Within HSEsol, the (001) surface of Ca2WO5 (space group C2) (21.5 Å film) is found to have an ionization potential (IP) of 6.33 eV. Within rVV10, the (100) surface of Ca1 P1 Zr1 (space group P4/nmm) (10.2 Å thick film) (remark: doubtful: it includes the strain energy of another functional's geometry) is found to have a surface formation energy of 1.30 J/m². Hf3Ir5 (space group Pbam) was studied in r2SCAN, where its formation enthalpy equals -0.93 eV/atom. F8 Li2 Lu1 Y1 (space group I-4) was studied in HSE06@PBE, where its calculated electronic band gap equals 10.34 eV. Ba1 Bi1 Fe1 La1 O6 (space group Cm) was studied in HSE06, where its largest local spin magnetic moment μ_spin equals 4.042 μ_B. A Pb-for-In substitution in In1 Zr5 (space group P-62m) (1 in every 6 substituted) was studied in MS-B86bl, where its mean density of states in a window of roughly ±0.4 eV centred on E_F equals 1.010 states/eV per atom. Ga1 Nb3 Ru4 (space group R-3m) was studied in PBEsol, where its mean density of states in a window of roughly ±0.4 eV centred on E_F equals 0.876 states/eV per atom. Within BLYP, a film, in (001) orientation, of Bi2 C1 Sc2 Ti2 (roughly 15 angstroms thick, using the ordered phase's crystallographic axes) is found to have a mean density of states in a window of roughly ±0.2 eV centred on E_F of 0.733 states/eV per atom. A neutral vacant Cu site in As1 Cu1 Na2 (space group Cmcm) (vs. pure elements, 32 atoms/cell) was studied in SCAN+rVV10 (remark: doubtful: it includes the strain energy of another functional's geometry), where its formation enthalpy equals 1.04 eV. An Al-for-Si substitution (4-fold site) in Ru1 Si3 Sr1 (space group I4mm) (1 in every 27 substituted) was studied in rMS-RPBEl (remark: doubtful: it includes the strain energy of another functional's geometry), where its energy of substitution equals 0.15 eV. The (110) surface of Au5 Cu4 Mg1 (space group P4/mmm) (9.0 Å thick film) was studied in HSE06 (remark: doubtful: it includes the strain energy of another functional's geometry), where its surface formation energy equals 0.92 J/m². N2 S1 Se2 Y4 (space group C2/m) was studied in r2SCAN, where its photon energy at which the absorption coefficient reaches 10 μm⁻¹ equals 3.123 eV, its reflectivity R(λ = 589 nm) equals 21.94 %, its 589 nm refractive index equals 2.762, its k at 589 nm equals 0.013, its 193 nm refractive index equals 2.155 and its k at 193 nm equals 1.610. As2 Cs2 Ga2 O1 (space group C2/m) was studied in MACE-MPA-0 (machine-learned potential), where its bulk modulus K equals 23 GPa. Within r2SCAN, a Sb-for-Te substitution in ordered Mg0.25Cd0.75Te (space group P-43m) (1 in every 16 substituted) (remark: doubtful) is found to have a net μ_spin per cell of 1 μ_B and a largest local spin magnetic moment μ_spin of 0.191 μ_B. The (10-10) surface of B6 Nb2 Y1 (space group P6/mmm) (18.8 Å thick film) was studied in PBEsol, where its vacuum work function equals 5.03 eV. A film, in (11-20) orientation, of Mg3 Pd1 (thickness of about 12 Å, with substitution of the outermost Mg by Au) was studied in HISS, where its vacuum work function equals 4.50 eV. The (010) surface of CsKC2 (space group Pnma) (8.8 Å film) was studied in r2SCAN, where its calculated direct band gap equals 3.006 eV. La3RhSe2 (space group I4/mmm) was studied in PET-MAD-S 1.6 (machine-learned potential), where its bulk modulus K equals 64 GPa. Within LDA, a neutral F interstitial in Pb8S3Se3Te2 (space group Pm) (32-atom cell, from the pure elements) (remark: doubtful: it includes the strain energy of another functional's geometry) is found to have a formation enthalpy of -2.39 eV. Within PBEsol, the (110) surface of half-Heusler TiNiGe (space group F-43m) (11.9 Å film) is found to have a surface formation energy of 2.44 J/m². Within r²SCAN+SOC, Ga2Al3P3Sb2 (space group Imm2) is found to have a harmonic average of the effective mass of holes over crystal directions of 0.229 mₑ. Si1 Ti3 (space group Pm-3n) was studied in revTPSS, where its mean density of states in a window of roughly ±0.4 eV centred on E_F equals 1.420 states/eV per atom. A neutral Ni vacancy in ZrTi2NiSi4 (space group Pm) (32-atom cell, from the pure elements) was studied in r²SCAN+rVV10, where its formation enthalpy equals 1.26 eV. A film, in (001) orientation, of Mg1 O4 Ru1 (~8 Å thick ({101} of the parent tetragonal lattice), outermost O replaced by Se) was studied in HSE06 (remark: doubtful), where its electron affinity (EA) equals 5.68 eV.